Simulation summary

C-type Sc2O3, Ta_i defect; r²SCAN with HSE06 band edges (remark: a lower state may be missing; an unsure finite-size correction); zero phonon line (electron capture at charge +5) 3.16 eV; relaxation energy (electron capture at charge +5) 0.96 eV; mean phonon energy (electron capture at charge +5) 62 meV; lower bound on the Huang Rhys factor (electron capture at charge +5) 15.4; classical barrier to nonradiative capture (electron capture at charge +5) 1.27 eV; emission width at 300 K (electron capture at charge +5) 0.63 eV
ordered Ga0.75Al0.25P (P-43m, no. 215), Nb_Ga defect, ordered phase of the alloy; DD-RSH-CAM; zero phonon line (electron capture at charge +1) 1.64 eV; relaxation energy (electron capture at charge +1) 0.14 eV; mean phonon energy (electron capture at charge +1) 41 meV; lower bound on the Huang Rhys factor (electron capture at charge +1) 3.3; classical barrier to nonradiative capture (electron capture at charge +1) 4.18 eV; emission peak if radiative (electron capture at charge +1) 1.50 eV